Simulation summary

AlMe2(OiPr) adsorbed on bare Ge(100), with buckled dimers (p(2×2)), undissociated, 0.78 molecules/nm² / r2SCAN+rVV10 / shortest bond from adsorbate Al to surface Ge: 2.59 Å / shortest bond from adsorbate O to surface Ge: 1.93 Å / largest change in Al-O bond length on adsorption: 0.176 Å / largest change in C-O bond length on adsorption: 0.044 Å / largest change in Al-C bond length on adsorption: 0.016 Å